First-principles data

| crystal | symmetry | case | theory | remark | N↑ − N↓ summed over all Hf atoms [electrons] | N↑ − N↓ summed over all O atoms [electrons] | N↑ − N↓ summed over all Sn atoms [electrons] |
|---|---|---|---|---|---|---|---|
| monoclinic HfO2 | P21/c | Sn on Hf's site, charge -1, spin 1/2, about C1 symmetry | HSE06 hybrid DFT | this charge is never the stable one | 0.08 | 0.50 | 0.41 |